DFT results

Within GGA-PBEsol, YFe2Si2 [I4/mmm] is found to have a resistivity times mean free path, ρλ (along c) of 8.069 10⁻¹⁶ Ω m².